Computed values

DFT (r2SCAN) gives AlInO6Sc2 (R3) (-1% (0001) biaxial strain) a conduction-band effective mass of 0.54 m0.
optB86b-vdW gives rhombohedral perovskite caesium germanium iodide (+1% biaxial (11-20) strain at constant perpendicular cell length) a conduction-band effective mass of 0.25 m0.
DFT (PBE) predicts that NbO8TaY2 (C2) has a conduction-band effective mass of 3.55 m0.
DFT (PBEsol) gives La2Lu2N3F3 (Pm) (+1% biaxial strain in the (001) plane) a conduction-band effective mass of 0.73 m0.
r²SCAN+D3(BJ) gives GeMg2O6Si (R3) (-1.2% (0001) biaxial strain) a conduction-band effective mass of 0.43 m0.
DFT (PBEsol) gives magnesium metagermanate (R32) (+1.2% (0001) biaxial strain) a conduction-band effective mass of 0.29 m0.
DFT (r2SCAN) gives a sheet of CdCl2 a conduction-band effective mass of 0.47 m0.
DFT (r2SCAN) gives Cu2GaScO4 (P-3m1) a conduction-band effective mass of 0.50 m0.
rev-vdW-DF2 gives Pb4S2SeTe (Pm) (remark: doubtful) a conduction-band effective mass of 0.79 m0.
DFT (PBE) predicts that cubic lead zirconium oxide (Pm-3m) has a conduction-band effective mass of 0.27 m0.
LDA (VWN) predicts that GeI2La2 (R-3m) has a conduction-band effective mass of 0.35 m0.
BLYP predicts that BaHfSi3O9 (P-6c2) has a conduction-band effective mass of 0.62 m0.
DFT (PBEsol) predicts that Al7Te10 (R32) (-1% (10-10) biaxial strain) (remark: doubtful: the k-points may have missed a band edge, or a crossing of bands) has a conduction-band effective mass of 0.70 m0.
DFT (r2SCAN) gives AsAu3S3 (R3m) a conduction-band effective mass of 0.27 m0.
DFT (PBEsol) predicts that BiO6Pb2Ta (Pmm2) (external pressure of 1.5 GPa) has a conduction-band effective mass of 0.52 m0.
DFT (PBEsol) gives K2O6TaV (Fm-3m) (remark: doubtful) a conduction-band effective mass of 0.40 m0.